Task: estimate the r²SCAN result for an In atom (neighbours O at 2.10, 2.13, 2.19, 2.22, 2.26 and 2.27 Å; nearest metal Zn at 3.06 Å; 4.82 Å from the defect) at an O vacancy (charge +1; the missing O was bonded to 3 In and 1 Ga; nearest metals Ga at 1.8 Å, In at 2.3 Å, In at 2.5 Å, In at 2.7 Å and Ga at 3.3 Å) in amorphous InGaZnO4 of low density (5.53 g/cm³) (remark: a learned potential made the glass; this form is never the stable one in HSE06).
Answer: s contribution to the local spin moment in the PAW sphere 0.003 electrons, p-projected spin density integrated over the atomic PAW sphere 0.003 electrons and d component of the site-projected spin magnetisation (PAW sphere) 0.001 electrons

Q: What does HSE06 on r2SCAN geometries give for an O atom (neighbours Zn at 1.83 Å (which has 3 O), Ga at 1.85 Å (4 O), In at 2.30 Å (5 O); 2.68 Å from the defect) at an O vacancy (charge +1; the missing O was bonded to 2 In and 2 Zn; nearest metals In at 1.9 Å, In at 2.3 Å, Zn at 2.3 Å, Zn at 2.4 Å and Zn at 3.4 Å) in amorphous In-Ga-Zn oxide (In:Ga:Zn = 1:3:2) (remark: a learned potential made the glass; this form is never the stable one in HSE06)?
A: The s contribution to the local spin moment in the PAW sphere is 0.014 electrons and the p-projected spin density integrated over the atomic PAW sphere is 0.033 electrons.